First-principles data

[r2SCAN meta-GGA] Sr2Ir in Fm-3m, #225: mean atomic volume = 31.3 Å^3/atom